Ta3VC4 (Pm-3m) / AM05 / density of states N(E) averaged over approximately E_F ± 0.2 eV 0.440 states/eV per atom
rock-salt CNb / BLYP / density of states N(E) averaged over approximately E_F ± 0.2 eV 0.400 states/eV per atom / ⟨v_F⟩ 7.490 10⁵ m/s
L10 RhV / TASK / density of states N(E) averaged over approximately E_F ± 0.2 eV 1.004 states/eV per atom / ⟨v_F⟩ 4.710 10⁵ m/s
cubic CoIr3 (Pm-3m, No. 221) / MS-B86bl / density of states N(E) averaged over approximately E_F ± 0.2 eV 1.301 states/eV per atom / ⟨v_F⟩ 4.269 10⁵ m/s
tetragonal CrN3Ti2 (I4/mmm, No. 139), (001) biaxial strain, ε = -2.25% / LDA / density of states N(E) averaged over approximately E_F ± 0.2 eV 0.483 states/eV per atom / spin polarization near E_F 14.55 % / largest local magnetic moment (spin contribution) 1.566 μB / strain energy per atom 23.96 meV/atom / mean in-plane stress σ_∥ (positive = tensile) -18.66 GPa
orthorhombic CoNi3Pd (Imm2, No. 44) / r²SCAN / density of states N(E) averaged over approximately E_F ± 0.2 eV 1.042 states/eV per atom / spin polarization near E_F -73.45 % / largest local magnetic moment (spin contribution) 2.023 μB
cubic Co5Ti (F-43m, No. 216) / mTASK (remark: doubtful) / density of states N(E) averaged over approximately E_F ± 0.2 eV 0.916 states/eV per atom / spin polarization near E_F -50.28 % / largest local magnetic moment (spin contribution) 2.038 μB
trigonal LaSi2SrZn2 (P-3m1, No. 164), (0001) biaxial strain, ε = +2.25% / HSE06 / density of states N(E) averaged over approximately E_F ± 0.2 eV 0.316 states/eV per atom
tetragonal MoNTa (P4/nmm, No. 129), uniaxially strained by -2% along [001] / r²SCAN / density of states N(E) averaged over approximately E_F ± 0.2 eV 0.272 states/eV per atom / strain energy per atom 7.446 meV/atom / uniaxial tensile stress (negative in compression) -9.730 GPa
tetragonal HgPb4SeTe4 (I4mm, No. 107) / LDA / density of states N(E) averaged over approximately E_F ± 0.2 eV 0.316 states/eV per atom
BaSrRu2O6 (Imm2), +1.5% uniaxial strain along [001], other dimensions held / PBEsol / density of states N(E) averaged over approximately E_F ± 0.2 eV 0.492 states/eV per atom / spin polarization near E_F -10.59 % / largest local magnetic moment (spin contribution) 1.192 μB / strain energy per atom 2.345 meV/atom / uniaxial tensile stress (negative in compression) 4.226 GPa
monoclinic Co2Hf4NiPt (Pm, No. 6), at a pressure of 5 GPa / PBEsol / density of states N(E) averaged over approximately E_F ± 0.2 eV 0.669 states/eV per atom